With DFT (r2SCAN), we obtain for the (110) surface of TiCrN2 [P4/mmm] (8.3 Å film) (remark: doubtful: it includes the strain energy of another functional's geometry) a specific surface energy of 1.36 J m-2.
Calculations on a (110)-oriented surface of NiCu [C2/m] (7.1 Å film) with WC (remark: doubtful: it includes the strain energy of another functional's geometry) yield a specific surface energy of 2.76 J m-2.
Calculations on a (001)-oriented surface of body-centered cubic potassium metal (5.2 Å film) with WC (remark: doubtful: it includes the strain energy of another functional's geometry) yield a specific surface energy of 0.13 J m-2. Experiment gives K (bcc, Im-3m) a mean surface energy of 0.149 J/m².
Calculations on a (101)-oriented surface of Sr-122 [I4/mmm] (11.1 Å film) with PW91 (remark: doubtful: it includes the strain energy of another functional's geometry) yield a specific surface energy of 1.22 J m-2.
With BLYP, we obtain for a (110)-oriented surface of HfTaC2 [P4/mmm] (9.1 Å film) (remark: doubtful: it includes the strain energy of another functional's geometry) a specific surface energy of 1.14 J m-2.
Calculations on the (110) surface of TiSnS4 [Imma] (7.5 Å film) with DFT (LDA) (remark: doubtful: it includes the strain energy of another functional's geometry) yield a specific surface energy of 0.45 J m-2.
With SevenNet-l3i5+D3(BJ) (machine-learned potential), we obtain for a (11-20)-oriented surface of MgZnO2 [R-3m] (6.1 Å film) a specific surface energy of 2.06 J m-2.
With DFT (r2SCAN), we obtain for a (110)-oriented surface of B1 lithium chloride (7.2 Å film) a specific surface energy of 0.37 J m-2.
With DFT (PBE), we obtain for a (110)-oriented surface of ZrPtSi [F-43m] (4.3 Å film) a specific surface energy of 1.85 J m-2.
Calculations on the (11-20) surface of α-NiS [P63/mmc] (3.4 Å film) with DFT (PBE) (remark: doubtful: it includes the strain energy of another functional's geometry) yield a specific surface energy of 0.04 J m-2.
Calculations on the (110) surface of Ru3Ni [Cmc21] (9.0 Å film) with DFT (LDA) (remark: doubtful: it includes the strain energy of another functional's geometry) yield a specific surface energy of 3.80 J m-2.
With DFT (r2SCAN), we obtain for a (10-10)-oriented surface of beta-cuprous chloride (16.6 Å film) (remark: doubtful: it includes the strain energy of another functional's geometry) a specific surface energy of -0.02 J m-2.
Calculations on the (10-10) surface of Mn3Ni6InGa2 [P-3m1] (10.8 Å film) with PET-OMat-S (machine-learned potential) yield a specific surface energy of 1.73 J m-2.
With DFT (PBE), we obtain for the (110) surface of WNi [P4/mmm] (9.4 Å film) (remark: doubtful: it includes the strain energy of another functional's geometry) a specific surface energy of 2.81 J m-2.
With DFT (LDA), we obtain for a (100)-oriented surface of monoclinic cobalt monogermanide [C2/m] (5.8 Å film) (remark: doubtful: it includes the strain energy of another functional's geometry) a specific surface energy of 2.14 J m-2.
Calculations on a (010)-oriented surface of ZrGa2-type TiAl2 (18.2 Å film) with DFT (r2SCAN) (remark: doubtful: it includes the strain energy of another functional's geometry) yield a specific surface energy of 1.70 J m-2.